At the r2SCAN meta-GGA level, BaAu3 [Pmmm] shows a states at Fermi level with spin-orbit coupling of 0.26 per eV per atom.
At the r2SCAN meta-GGA level, K2RuW3O12 [R-3m] shows a hole mass (in the ab plane) of 5.3 m_e and a hole mass (along c) of 2.6 m_e.
At the r²SCAN+rVV10 level, PuSn2F8 [C2/m] shows a magnetisation of 0.26 T.
At the r2SCAN meta-GGA level, Ti6C5 [C2/m] shows an elastic constant (C11) of 432 GPa, an elastic constant (C12) of 94.4 GPa, an elastic constant (C13) of 102 GPa, an elastic constant (C22) of 448 GPa, an elastic constant (C23) of 103 GPa and an elastic constant (C33) of 456 GPa.
According to r²SCAN+rVV10, Cs3Nb2Cl9 [P6_3/mmc] has an electron mass (in the ab plane) of 44 m_e and an electron mass (along c) of 20 m_e.
According to r2SCAN meta-GGA, LaInO3 [P6_3/mmc] has an electron density of states mass of 0.41 m_e, an effective density of conduction states at 300 K of 6.5e+18 per cm³, a distance to the next conduction band of 0.67 eV, a hole mass of 3.1 m_e, a hole density of states mass of 16 m_e and an effective density of valence states at 300 K of 1.6e+21 per cm³.
According to r2SCAN meta-GGA, K4BiIn3O8 [R-3m] has a quadrupole coupling size (In) of 124 MHz and a highest NQR line (In) of 20.6 MHz.
At the r2SCAN meta-GGA level, Ti4TaPt5 [P4/mmm] shows a sizes of spin moments (with spin-orbit coupling, Ti) of 0.59 μB.
At the r2SCAN meta-GGA level, Sc4TiCu5 [P4/mmm] shows a states at the Fermi level per eV per atom of its element (Sc 3d) of 0.73, a states at the Fermi level per eV per atom of its element (Ti 3d) of 1.12 and a states at the Fermi level per eV per atom of its element (Cu 3d) of 0.10.
At the r2SCAN meta-GGA level, CaTiAs [P4/nmm] shows a volume of 21 Å³/atom.
At the HSE06 hybrid DFT level, AuInGeSe3 [Cmcm] shows a theoretical band gap of 0.9 eV.
According to r2SCAN meta-GGA, Pd6ZnIn [P4/mmm] has a mean interband ε2 from 800 to 2500 nm of 32.
At the r2SCAN meta-GGA level, Mg3MnAu4 [P4/mmm] shows an absorption of a small sphere in water (400 to 700 nm) of 15 μm²/μm³ and an absorption of a small sphere in water (700 to 1350 nm) of 2.2 μm²/μm³.
At the r2SCAN meta-GGA level, Zr6Zn5Sn [Immm] shows an electrons per atom (filled shells, Sn 5p) of 3.3 and a band centre from the Fermi level (filled shells, Sn 5p) of -3.00 eV.
At the r2SCAN meta-GGA level, HfAuAl [P-62m] shows a quadrupole coupling size (Al) of 2.89 MHz and a highest NQR line (Al) of 0.859 MHz.
According to r2SCAN meta-GGA, Yb2ScSbO6 [P2_1/c] has a mean Bader charge (Yb) of 1.72 e, a mean Bader charge (Sc) of 2.04 e, a mean Bader charge (Sb) of 2.87 e and a mean Bader charge (O) of -1.39 e.
At the r2SCAN meta-GGA level, VRh4Zn3 [Pmmm] shows a shear modulus of 72.0 GPa, a Young's modulus of 193 GPa, a Poisson ratio of 0.34, a density of 10.2 g/cm³, a hydrostatic bulk modulus of 203 GPa and a universal anisotropy index of 0.98.
According to r2SCAN meta-GGA, Ti2Ir5Ge [Pbam] has an absorption of a small sphere in water (400 to 700 nm) of 5.5 μm²/μm³ and an absorption of a small sphere in water (700 to 1350 nm) of 2.4 μm²/μm³.
At the HSE06 hybrid DFT level, FrK5F6 [C2/m] shows a theoretical least direct gap of 7.50 eV, a theoretical band gap with spin-orbit coupling of 7.20 eV and a theoretical least direct gap with spin-orbit coupling of 7.20 eV.
At the HSE06 hybrid DFT level, RbGeCl2F [P2_1/m] shows a theoretical band gap of 5.3 eV.
At the r2SCAN meta-GGA level, Sc2ZrZn3 [P-3m1] shows a plasma frequency of 2.79 eV, a rms Fermi velocity of 2.92 ×10⁵ m/s, a resistivity times mean free path of 20.7 ×10⁻¹⁶ Ω m², a lowest plasma frequency of 2.73 eV, a highest plasma frequency of 2.91 eV and a resistivity times mean free path along best axis of 19.4 ×10⁻¹⁶ Ω m².
At the r2SCAN meta-GGA level, SrCaMg4 [F-43m] shows a formation energy of -0.1 eV/atom.
At the r2SCAN meta-GGA level, Sr2AgGa [P21/m] shows a colour CIELAB (L*) of 76, a colour CIELAB (a*) of 5, a colour CIELAB (b*) of 11 and a colour CIELAB (C*) of 12.
At the r²SCAN+rVV10 level, V3Se4S2 [P-6m2] shows a net magnetic moment of 0.0 μB/atom.